When the band of the C-H stretch of CH2 bonded to C and three Ru (the lower in wavenumber of 2 such; one mode per cell) at the reacting site after the step ZnEt* → Zn* + Et* (earlier: ZnEt2 dissociates at its bond to Et) on Ru(0001) with no preadsorbed species (in-plane cell area of 1.0 nm²) is calculated with rev-vdW-DF2 (remark: the product may have lower forms), the mean length of the bonds involved in the stretch is 1.164 Å.
We ran rev-vdW-DF2 on the band of the Ga-O stretch of OH bonded to Ga (mixed with the bend of OH bonded to two Zn; the lower in wavenumber of 2 such; 2 modes per cell) at the reacting site before the step O-H* + AlMe3 → O-AlMe2* + CH4 on amorphous InGaZnO4 slab bearing 6.9 OH per square nanometer of surface (in-plane cell area of 1.2 nm²) (remark: one small patch, and a learned potential made the glass) and found that its mean length of the bonds involved in the stretch is 1.840 Å.
When the band of the O-H stretch of hydrogen-bonded OH bonded to Ge (the lower in wavenumber of 2 such; one mode per cell) at the reacting site after the step Ge-O-H* + Hf(NMe2)4 → Ge-O-Hf(NMe2)3* + HNMe2 (earlier: GeCl4 binds at O-H and loses Cl as HCl, then H2O replaces the grafted group's Cl with OH, releasing HCl (three times)) on α-cristobalite SiO2(101) with a single-silanol density of 4.9 nm⁻² (in-plane cell area of 1.6 nm²) is calculated with rev-vdW-DF2 (remark: the product may have lower forms), the mean length of the bonds involved in the stretch is 1.013 Å.
When the band of the O-H stretch of hydrogen-bonded OH bonded to two Hf (the 2nd highest in wavenumber of 3 such; one mode per cell) at the reacting site before the step O-H* + (O)2HfCl2* → (O)3HfCl* + HCl (earlier: HfCl4 binds at O-H and loses Cl as HCl, then the grafted group loses Cl as HCl to another O-H; one surface proton had also moved) on hydroxylated (001) surface of monoclinic HfO2 with 7.6 bridging OH groups per nm² (in-plane cell area of 1.1 nm²) is calculated with GGA-PBEsol, the mean length of the bonds involved in the stretch is 1.009 Å.